Simulation summary

orthorhombic ordered Cd<sub>0.5</sub>Zn<sub>0.5</sub>O (space group Pmc2<sub>1</sub>, #26)
functional: DFT-LDA
V/N: 13 A^3/atom

rhombohedral ordered ZnS<sub>0.6</sub>Se<sub>0.4</sub> (space group R3m, #160)
functional: SevenNet-0 (machine-learned potential)
V/N: 22 A^3/atom

tetragonal PdAu<sub>2</sub> (space group I4/mmm, #139)
functional: PET-MAD-S 1.6 (machine-learned potential)
V/N: 17 A^3/atom

tetragonal Mg<sub>2</sub>SnSiP<sub>4</sub> (space group I-4, #82)
functional: MACE-MPA-0 (machine-learned potential)
V/N: 23 A^3/atom